DFT results

Task: estimate the B3LYP-D4/C-PCM result for the second intermediate in the aqueous cleavage of the Ge-O bond of GeF3-OGe(OH)3 (a cluster model of GeO2) by H3PO4 (3 further explicit waters, etchant at 1 mol/L, associative path; at this point: adduct).
Answer: internuclear distance of the scissile Ge–O bond to the leaving group 1.831 Å

Task: estimate the ωB97M-V/C-PCM//B3LYP-D4 result for the attack of two HF molecules in water that cleaves the Ta–O bond of TaO(OH)2-OTaO(OH)2 (a molecular model of Ta2O5) (via initial addition of the incoming ligand to the metal, 1 M etchant as a preformed complex, 3 added explicit waters) (remark: this method missed its lab check; the metal has fewer neighbors than in many solids, so may react far more easily than its film; the metal may hold too few waters; ωB97M-V's barriers on metals are below measured ones; forms with a further bridge, which can be much lower, were left out).
Answer: Gibbs free energy barrier at 25 °C (largest rise from the reactants or any preceding minimum) 95.4 kJ mol⁻¹ and common logarithm of the transition-state theory (TST) rate per bond per second with 1 molar pre-associated etchant at 25 °C -3.9

Task: estimate the LAK on r2SCAN geometries result for a Zn atom (bonded to 4 O; 2.52 Å from the defect) at interstitial H (charge -1; as a hydroxyl; nearest metals Zn at 2.5 Å, Zn at 2.6 Å, Zn at 2.6 Å, In at 2.9 Å and In at 2.9 Å) in amorphous 5:1:3 indium-gallium-zinc oxide (remark: such values missed their lab check; a learned potential made the glass; metals trap two of the electrons, and in HSE06 such forms are almost never as stable as charge +1; includes a lasting rearrangement of the glass).
Answer: ⁶⁷Zn NQCC (C_Q) 21.4 MHz

Task: estimate the LAK result for cubic SnAuLi2 [F-43m] (DFT-r2SCAN optimised crystal structure).
Answer: mean Fermi velocity vF 11.7 ×10⁵ m/s

Task: estimate the transition-state theory on r2SCAN+rVV10 result for the reaction SiCl2(g) + H* → SiHCl2* (insertion in a surface bond) at a surface Si atom on 4H-SiC (0001) surface with all dangling bonds capped by H (0.98 nm² surface cell) (remark: not checked against measurements).
Answer: log10 r (r in s⁻¹ per free site), from the gas phase at 1 Torr and 1100 °C 0.0, log10 r (r in s⁻¹ per free site), from the gas phase at 1 Torr and 1350 °C 0.3 and log10 r (r in s⁻¹ per free site), from the gas phase at 1 Torr and 1600 °C 0.6

Task: estimate the B2GP-PLYP-D3(BJ)//ωB97X-D3(BJ) result for dissociative electron attachment to gas-phase RuClBr3 yielding Cl⁻ and RuBr3 (remark: not checked against measurements).
Answer: thermodynamic energy threshold E_thr at 0 K -0.69 eV

Q: What does LAK on r2SCAN geometries give for an O vacancy (charge +1; the missing O was bonded to 1 In, 1 Ga and 1 Zn; nearest metals In at 1.7 Å, Zn at 1.9 Å, Ga at 2.7 Å, Zn at 2.9 Å and Zn at 3.6 Å) in reduced-density amorphous InGaZnO4 (ρ = 4.75 g cm⁻³) (remark: not checked against measurements; a learned potential made the glass; this form is never the stable one in HSE06)?
A: The standard deviation of the full EPR spectrum due to In, Ga and H hyperfine splittings is 210.7 mT, the residual In, Ga and H hyperfine-induced ESR width without the dominant nucleus (SD of the full spectrum about its centre) is 15.7 mT and the fractional spin participation ratio in a supercell of approximately 170 atoms is 0.048.

Task: estimate the DFT (r2SCAN) result for an O atom (bonded to 2 In and 1 Ga; to 3 In and 1 Ga without the defect; 3.64 Å from the defect) at interstitial H (charge -1; as a hydroxyl; nearest metals Zn at 2.2 Å, In at 2.4 Å, In at 2.6 Å, In at 2.7 Å and Ga at 3.0 Å) in amorphous 3:1:2 indium-gallium-zinc oxide (remark: not checked against measurements; a learned potential made the glass; metals trap two of the electrons, and in HSE06 such forms are almost never as stable as charge +1; without the cell's charged background, about 0.2 eV higher per unit of positive charge; with the core hole its sign may differ).
Answer: initial-state O 1s binding energy relative to the average for oxygen in the defect-free film -0.48 eV and O 1s binding energy shift in the initial-state approximation, relative to the same atom without the defect -0.47 eV

Task: estimate the rev-vdW-DF2 result for Mo(110) with adsorbed SiHBr2 (remark: some starts fell apart, so it may be short-lived).
Answer: net Bader charge of the adsorbate -0.57 e, work function shift on adsorption at 1 adsorbate per 1.12 nm² -0.19 eV and highest harmonic wavenumber of the adsorbate 1399 cm⁻¹

Q: What does DD-r2SCAN give for the gold–hydrogen complex (Au_Si–H_i) in diamond cubic silicon (M_tot = 1 μ_B at q = -1, M_tot = 0 μ_B at q = -2)?
A: The transition level ε(-1/-2) measured from the VBM is 1.02 eV and the transition level ε(-1/-2) measured down from the CBM is 0.13 eV.

Task: estimate the transition-state theory on optB88-vdW//r2SCAN+rVV10 result for the reaction Ru(tmm)(CO)3 → Ru(tmm)(CO)2* + CO (Ru(tmm)(CO)3 = tricarbonyl(trimethylenemethane)ruthenium) at a full inhibitor layer of methanesulfonic acid (bound by MeSO3H + OH* → CH3SO3* + H2O; 0.7 per nm²) on methylated a-SiO2 (SiOCH model) with 2.8 Si-CH3 and 1.4 OH per nm² (10 Pa gas pressure, 1.45 nm² cell) (remark: not checked against measurements; one patch of a glass that a learned potential made; the slab may have a lower form; with estimated vibrations).
Answer: log10 of the net rate per site in s⁻¹ at 150 °C, ignoring competing reactions -14.3, log10 of the net rate per site in s⁻¹ at 250 °C, ignoring competing reactions -11.7 and log10 of the net rate per site in s⁻¹ at 350 °C, ignoring competing reactions -9.9

Task: estimate the transition-state theory on r2SCAN+rVV10 result for the reaction Si-O + NH3 → Si-NH2 + H-O of one molecule with one Si-O bond in P2O5-SiO2 glass with an atomic ratio Si:P of 8:1 (model composition Si32P4O74) (scission of a representative 1.62 Å bond, with 4 O around the attacked silicon and 2 Si subtending 131° at the leaving oxygen) (remark: not checked against measurements; the glass is a bond-switching model; no tunnelling or back reaction).
Answer: log₁₀ A (pre-exponential factor A in s⁻¹, with zero-point correction, 900 °C) 11.2